H interstitial in an amorphous In-La mixed oxide (In:La = 5:1 by moles of metal), averaged across sites by HSE06 + transition-state theory with r2SCAN prefactors (remark: a learned potential made the glass; not checked against measurements) → log10 hopping rate [s⁻¹], easiest (lowest-E$_{a}$) H hop among metals, charge -1, 100 °C 5.2, log10 hopping rate [s⁻¹], easiest (lowest-E$_{a}$) H hop among metals, charge -1, 250 °C 7.4, log10 hopping rate [s⁻¹], easiest (lowest-E$_{a}$) H hop among metals, charge -1, 400 °C 8.6
SiC (F-43m), in biaxial tension in (100), equal strains in the plane, free along its normal by DFT (r2SCAN) → change in volume when biaxially strained by 12% 14.7 %, change in volume when biaxially strained by 14% 17.0 %, change in volume when biaxially strained by 16% 19.3 %, change in volume when biaxially strained by 18% 21.7 %, change in volume when biaxially strained by 20% 23.5 %, change in volume when biaxially strained by 22% 24.7 %